Calculated properties

When the reaction Si-N + CH3OH → Si-OCH3 + H-N of one molecule with one Si-N bond in a-SiOCN (11 at.% H, Si40O40N18C10H14 supercell) (at one 1.75 Å bond picked for a low product, with the attacked Si bonded to 2 O and 2 N, and the leaving N to 3 Si at angles of 125° and 126° to the bond, before the molecule comes) is calculated with r2SCAN+rVV10 (remark: the glass is a bond-switching model), the q_Bader(attacked Si) is 3.18 e and the partial charge (Bader) on the leaving N is -2.29 e. We ran r2SCAN+rVV10//rev-vdW-DF2 on the dissociation of adsorbed CH2CC into adsorbed CHCC and H on the Co/Si-terminated CoSi2(110) surface (remark: not checked against measurements) and found that its reaction energy E_rxn, non-interacting separate adsorbates is -0.14 eV. When the aqueous cleavage of the Ge-Ge bond of Ge(OH)2-Ge on an edge of a ten-atom cage cut from germanium and capped with H, as on a (100) face (a cluster model of germanium) by F⁻ (3 further explicit waters, etchant at 1 mol/L, associative path) is calculated with PBE0-D3(BJ)/SMD//B3LYP-D4 (remark: this method missed its lab check; ωB97M-V's barriers for Ge and SiGe are far above those from measured etch rates), the Δ‡G at 25 °C (greatest increase from the reactants or any preceding local minimum) is 117.9 kJ/mol and the common logarithm of the transition-state theory (TST) rate per bond per second in 1 molar etchant at 25 °C is -7.9. We ran HSE06 on a Cr-on-Zn substitution in zinc-blende ZnS (F-43m) (remark: less sure for a partly filled d or f shell; the host's gap may be too narrow; this method missed its lab check) and found that its ε(+/0) − Ev is 0.89 eV, its Ec − ε(+/0) is 2.49 eV, its ε(0/-) − Ev is 2.68 eV and its Ec − ε(0/-) is 0.70 eV. When ZnS (phase not stated) is measured, the defect level above the valence band is 1 eV (for Cr, single donor (0/+)), the defect level above the valence band is 2.48 eV (for Cr, acceptor (-/0), substitutional on cation site) and the defect level above the valence band is 2.78 eV (for Cr, single acceptor (0/-), optical value).